Calculated properties

Compound	Space group	Case	Functional	Remark	Result
NbS₄W	P-6m2	+2% uniaxial strain along [11-20]	r2SCAN	-	density of states within about 0.2 eV of the Fermi energy 0.417 states/eV per atom
LiIrAl2	Fm-3m	-	optB88-vdW	-	density of states within about 0.2 eV of the Fermi energy 0.389 states/eV per atom; ⟨v_F⟩ 7.776 10⁵ m/s
NbMoS4	-	sheet, -2% biaxial strain in its plane	LDA	-	density of states within about 0.2 eV of the Fermi energy 0.578 states/eV per atom; energy relative to the unstrained structure 13.35 meV/atom; mean in-plane 2D stress (positive = tensile) -3.251 N/m
Al₂LiNaSe₄	P4/mmm	-	MS2	-	density of states within about 0.2 eV of the Fermi energy 0.276 states/eV per atom
O₅RuW	I4mm	+2.25% shear strain between [100] and [001]	r2SCAN	-	density of states within about 0.2 eV of the Fermi energy 0.359 states/eV per atom; spin polarization ratio near the Fermi energy -41.17 %; largest atomic spin magnetic moment 0.747 Bohr magnetons
Si₇Sn	P3m1	-1% biaxial strain in the (0001) plane	r2SCAN	-	density of states within about 0.2 eV of the Fermi energy 0.069 states/eV per atom; energy relative to the unstrained structure 2.885 meV/atom; average in-plane normal stress (+ tensile, − compressive) -2.116 GPa
Cr₃Si	Fm-3m	+3% biaxial strain in the (110) plane	PBE	doubtful	density of states within about 0.2 eV of the Fermi energy 0.712 states/eV per atom; ⟨v_F⟩ 2.262 10⁵ m/s; spin polarization ratio near the Fermi energy -59.69 %; largest atomic spin magnetic moment 1.554 Bohr magnetons; energy relative to the unstrained structure 19.80 meV/atom; average in-plane normal stress (+ tensile, − compressive) 8.623 GPa
CoMnY	Imma	-	vdW-DF-C09	-	density of states within about 0.2 eV of the Fermi energy 1.038 states/eV per atom; spin polarization ratio near the Fermi energy -9.15 %; largest atomic spin magnetic moment 2.084 Bohr magnetons
Cu₄Pt	Immm	+2.4% biaxial strain in the (001) plane	PBEsol	-	density of states within about 0.2 eV of the Fermi energy 0.361 states/eV per atom; energy relative to the unstrained structure 11.21 meV/atom; average in-plane normal stress (+ tensile, − compressive) 6.032 GPa
RuSiZr	P-62m	-	WC	-	density of states within about 0.2 eV of the Fermi energy 0.462 states/eV per atom
ε-NTa	P-62m	+3% biaxial strain in the (0001) plane, other dimensions held	PBEsol	doubtful: the k-mesh, or the interpolation on it, may be too coarse	density of states within about 0.2 eV of the Fermi energy 0.103 states/eV per atom
RuMo4	I4/mmm	at 4.5 GPa	PBE	-	density of states within about 0.2 eV of the Fermi energy 0.860 states/eV per atom
C₃Ge₂	R3m	-3% biaxial strain in the (0001) plane	GFN1-xTB (tight binding)	doubtful: the result may have an error that comes from the set-up or the analysis	density of states within about 0.2 eV of the Fermi energy 0.183 states/eV per atom
NbSe₂Te₂Y	P-6m2	-	vdW-DF-cx	-	density of states within about 0.2 eV of the Fermi energy 0.962 states/eV per atom
C40 NbSi2	P6422	-	PBE+rVV10L	-	density of states within about 0.2 eV of the Fermi energy 0.391 states/eV per atom
AgF₆Si	P-1	-	PBE+D3(BJ)	-	density of states within about 0.2 eV of the Fermi energy 0.668 states/eV per atom